PBE gives InGa4As2P3 (P1, triclinic) (remark: doubtful: it includes the strain energy of another functional's geometry) an excess enthalpy over a mechanical mixture of I-4 InGa4As5 and I-4 InGa4P5 of 2.858 meV/atom.